* MoFe₄Ni [F4̄3m]: r²SCAN enthalpy of formation 0.2 eV/atom
* LaEuZr₂O₇ [Imma]: r²SCAN enthalpy of formation -3.7 eV/atom
* Tl₆SeSF₂ [P1]: r²SCAN+rVV10 enthalpy of formation -1.0 eV/atom
* ordered W₀.₅Mo₀.₅Ni₇ [P4/mmm]: r²SCAN enthalpy of formation 0.0 eV/atom